Simulation summary

Sr2TiVO6 [P4/mmm], -0.8% biaxial strain parallel to (100) / MACE-MPA-0 (machine-learned potential) / strain energy 1.628 meV atom⁻¹ / average in-plane stress (tensile positive) -2.703 GPa
HfAg5Sn2 [Pmm2], +2% biaxial strain parallel to (100) / r²SCAN / average volume per atom 19.9 Å³/atom
InF3 [Pm-3m] / vdW-DF2 / minimum optical phonon frequency ω_min at the Γ point (imaginary modes negative) 88.32 cm^-1
LaGdO2S [P3m1], +3% [11-20] uniaxial strain, lateral dimensions fixed / GGA-PBE / avg. NN distance r_NN 2.467 angstrom / shortest La–neighbor distance in the first coordination shell 2.408 angstrom / longest La bond length in the first coordination shell 2.428 angstrom
In2GaP2As [Imm2] / GGA-PBEsol / average volume per atom 24.4 Å³/atom
CdMg3Se2Te2 [Pm] / GGA-PBEsol / formation energy from the elements -0.85 eV per atom
RuCo [R-3m] / GGA-PBE (remark: not the ground state; doubtful) / spin polarisation in the vicinity of the Fermi level -14.24 % / maximum atom-resolved spin moment 1.099 Bohr magnetons
Mn2CO [P-6m2] / PBEsol+U / maximum atom-resolved spin moment 4.206 Bohr magnetons
W2Co2CS [Pmn2_1] / PW91 / density of states within about 0.4 eV of the Fermi energy 0.633 states/eV per atom
Ta3Ni2Si [Fd-3m], at p = 7.5 GPa / MACE-MPA-0 (machine-learned potential) / average volume per atom 14.1 Å³/atom
GeSnO3 [Pm-3m] / GGA-PBEsol / minimum optical phonon frequency ω_min at the Γ point (imaginary modes negative) -240.1 cm^-1
HfZrTiS6 [R3] / PBE+D3(BJ) / calculated E_g (direct) 0.900 eV